Computed values

Within r2SCAN+rVV10, L12 FePd3 [Pm-3m, cubic] is found to have a binding energy per atom relative to free atoms of 4.72 eV per atom.